step N₂H₄* → NH₂NH* + H* on hfac-precovered Ir(111) (1.9 hfac/nm²), 1.61 nm² cell, hfac: hexafluoroacetylacetonate; RPBE//rev-vdW-DF2 (remark: not checked against measurements); reaction energy for separately adsorbed reactants and products: -0.12 eV
surface reaction NH₃(ads) → NH₂(ads) + H(ads) on Ru(101̄5) precovered with 1.8 ethylcyclopentadienyl groups per nm², 1.69 nm² cell; r²SCAN+rVV10//rev-vdW-DF2 (remark: not checked against measurements); reaction energy for separately adsorbed reactants and products: -0.96 eV
Si(111), with one H on each top Si atom, etch step (*Si)3Si• + IF5(g) → (*Si)3SiF + IF4(g) (the dangling bond taking F from IF5), 1.15 nm² cell; HSE06-D3(BJ)//r²SCAN+rVV10 (remark: not checked against measurements; a state is metallic, and so sensitive to the k-mesh; its electronic state is in doubt); adsorbed product complex energy with respect to the isolated reactants: -2.14 eV; desorption energy of the gas-phase product: 0.41 eV
step MoI₄* + SiH₃* → MoI₃* + SiH₃I* on the Mo/Si-terminated (110) facet of tetragonal MoSi₂; r²SCAN+rVV10//rev-vdW-DF2 (remark: this method puts whole depositions too far uphill); reaction energy for separately adsorbed reactants and products: 0.52 eV